At the r2SCAN meta-GGA level, O_i in cubic Ir (Fm-3m, #225) (most stable site, O next to 4 Ir) shows a d_min(O-Ir) of 1.95 angstrom and a separation of the oxygen atom from the closest ideal O-neighboring iridium lattice site of 1.67 angstrom.